elpasolite K2LiScF6 (Fm-3m)
functional: HSE06
net spin moment: 0.00 Bohr magnetons per atom